[LDA] delafossite ScCuO2 (space group R-3m) (remark: doubtful: it includes the strain energy of another functional's geometry): ΔEf = -2.69 eV per atom
[r²SCAN] Ti2NbMo3N6 (space group R3): ΔEf = -1.03 eV per atom
[mBEEF] Ge1 V5 (space group Cmmm): ΔEf = -0.24 eV per atom
[MACE-MPA-0 (machine-learned potential)] Sc2 Se1 (space group P-3m1): ΔEf = -1.01 eV per atom
[r²SCAN+D3(BJ)] AsSeCl (space group P3m1): ΔEf = -0.43 eV per atom
[r²SCAN+rVV10] Hf3 N4 Sc2 (space group P-3m1): ΔEf = -1.97 eV per atom
[GGA-PBEsol] Ge1 Pt2 Sn1 Zr2 (space group R3m): ΔEf = -1.04 eV per atom
[HSE06] lutetium(III) selenide (space group C2/m) (remark: doubtful: it includes the strain energy of another functional's geometry): ΔEf = -2.07 eV per atom
[MACE-MPA-0 (machine-learned potential)] molybdenum digermanide (space group P6_222): ΔEf = -0.13 eV per atom
[HSE06] Hf2 Mo1 Pd1 (space group Fm-3m) (remark: doubtful: it includes the strain energy of another functional's geometry): ΔEf = -0.46 eV per atom
[PET-OMat-S (machine-learned potential)] HfZrVN3 (space group P63mc): ΔEf = -1.43 eV per atom
[GGA-PBEsol] Cu1 Ni1 Zr4 (space group Cmmm): ΔEf = -0.20 eV per atom
[HSE06] Ag1 Cu1 Hg1 Si1 Te4 (space group I-4): ΔEf = -0.22 eV per atom
[GAM] Ga2STe2 (space group Cc): ΔEf = -0.41 eV per atom
[WC] Pd3 Pt1 Sr2 (space group R-3m) (remark: doubtful: it includes the strain energy of another functional's geometry): ΔEf = -0.74 eV per atom
[WC] Au4 K4 S1 Se3 (space group Pm) (remark: doubtful: it includes the strain energy of another functional's geometry): ΔEf = -0.68 eV per atom